DFT results

r2SCAN+rVV10 run on ordered In0.125Ga0.875N (Cm) finished: maximum acousto-optic figure of merit M2 for longitudinal waves = 5.55 10⁻¹⁵ s³/kg, maximum Brillouin figure of merit n⁷p²/(ρv) = 176 10⁻⁹ m² s/kg, orientation-averaged dn/dp = -5.42 10⁻³ per GPa, maximum stress-optic constant C = 4.82 per TPa
r2SCAN run on magnesium orthogermanate (Fd-3m) finished: maximum acousto-optic figure of merit M2 for longitudinal waves = 0.56 10⁻¹⁵ s³/kg, maximum Brillouin figure of merit n⁷p²/(ρv) = 2.1 10⁻⁹ m² s/kg, orientation-averaged dn/dp = -1.34 10⁻³ per GPa, maximum stress-optic constant C = 2.95 per TPa